First-principles data

tetragonal Hg2TiMnO6 (P4/mmm) by DFT-PBE (remark: doubtful) => average DOS within approximately ±0.2 eV of the Fermi level 0.212 states/eV per atom, spin polarisation near the Fermi level 25.62 %
Mo by DFT-PBEsol => average DOS within approximately ±0.2 eV of the Fermi level 0.612 states/eV per atom, avg. Fermi velocity v_F 8.076 10⁵ m/s, Hill shear modulus 125.8 GPa, E_Hill 328.8 GPa, c11 498.6 GPa, c12 175.6 GPa [lab value: shear modulus 123 GPa (treated as isotropic solid), Young's modulus 325 GPa (bcc), C11 460 GPa (bcc, single crystal, 298 K), C12 179 GPa (single crystal)]
cubic WS3 (Pm-3m), external pressure of 4 GPa by DFT-PBEsol => average DOS within approximately ±0.2 eV of the Fermi level 0.600 states/eV per atom, avg. Fermi velocity v_F 5.754 10⁵ m/s, enthalpy relative to the P6/mmm phase -18.90 meV/atom
α-MoB2, [0001]–[11-20] shear strain: +0.75% by WC => average DOS within approximately ±0.2 eV of the Fermi level 0.497 states/eV per atom, avg. Fermi velocity v_F 6.392 10⁵ m/s
rhombohedral ordered Sn0.1Si0.4Ge0.5 (R3m), under biaxial strain of -1.5% in the (10-10) plane, other dimensions fixed by DFT-PBEsol => average DOS within approximately ±0.2 eV of the Fermi level 0.074 states/eV per atom, E_strain 6.193 meV/atom, half-trace of the in-plane stress tensor (compression negative) -2.867 GPa
trigonal Ti2MnCN2 (P3m1) by DFT-PBEsol => average DOS within approximately ±0.2 eV of the Fermi level 0.541 states/eV per atom, spin polarisation near the Fermi level -2.91 %, maximum spin magnetic moment on a single atom 1.814 μB
NbTaC2 (P4/mmm), on the lattice of VTaC2 by DFT-PBE => average DOS within approximately ±0.2 eV of the Fermi level 0.311 states/eV per atom, avg. Fermi velocity v_F 9.056 10⁵ m/s
Fe3Co2Ni (P4/mmm), -3.6% biaxial strain in the (001) plane, other dimensions held by AM05 => average DOS within approximately ±0.2 eV of the Fermi level 1.071 states/eV per atom, spin polarisation near the Fermi level -77.81 %, maximum spin magnetic moment on a single atom 2.581 μB, E_strain 42.19 meV/atom, half-trace of the in-plane stress tensor (compression negative) -19.11 GPa
Hf3ZrTiN5 (Imm2), +1.5% biaxial strain in the (001) plane, other dimensions held by DFT-r2SCAN => average DOS within approximately ±0.2 eV of the Fermi level 0.340 states/eV per atom, E_strain 9.795 meV/atom, half-trace of the in-plane stress tensor (compression negative) 9.244 GPa
trigonal Pt2Al3 (P-3m1) by PW91 => average DOS within approximately ±0.2 eV of the Fermi level 0.174 states/eV per atom
Cu, -0.8% equibiaxial strain in (001) by DFT (LDA) => average DOS within approximately ±0.2 eV of the Fermi level 0.284 states/eV per atom, avg. Fermi velocity v_F 11.33 10⁵ m/s, E_strain 0.770 meV/atom, half-trace of the in-plane stress tensor (compression negative) -1.422 GPa
Heusler Ni2ZnGe by DFT-PBE => average DOS within approximately ±0.2 eV of the Fermi level 0.475 states/eV per atom, avg. Fermi velocity v_F 6.395 10⁵ m/s
tetragonal HfTiAg (I4mm), -1% equibiaxial strain in (100) by DFT-PBEsol => average DOS within approximately ±0.2 eV of the Fermi level 0.488 states/eV per atom, avg. Fermi velocity v_F 4.084 10⁵ m/s, E_strain 2.420 meV/atom, half-trace of the in-plane stress tensor (compression negative) -2.075 GPa
fluorite-type CoSi2 (Fm-3m), +1% equibiaxial strain in (001) by DFT-PBE => average DOS within approximately ±0.2 eV of the Fermi level 0.344 states/eV per atom, avg. Fermi velocity v_F 7.430 10⁵ m/s
Heusler CrFe2Al by DFT-PBE (remark: doubtful: the cell isn't fully relaxed) => average DOS within approximately ±0.2 eV of the Fermi level 0.927 states/eV per atom, avg. Fermi velocity v_F 1.261 10⁵ m/s, spin polarisation near the Fermi level 89.19 %, maximum spin magnetic moment on a single atom 1.068 μB
hexagonal AlCu (P-6m2), +2% axial strain along [1-100] at fixed cross-section by DFT-PBE => average DOS within approximately ±0.2 eV of the Fermi level 0.251 states/eV per atom, avg. Fermi velocity v_F 8.551 10⁵ m/s, E_strain 2.400 meV/atom, longitudinal stress in uniaxial tension (+) or compression (−) 2.964 GPa